We ran GGA-PBEsol on L12 Al$_{3}$Sc Σ5 (210)[001] STGB containing Zn substituted for Sc (0.89 solute atoms/nm²) (remark: not checked against measurements) and found that its ΔE$_{seg}$, most stable site, referenced to the like site in bulk Al$_{3}$Sc (negative for binding) is -0.85 eV.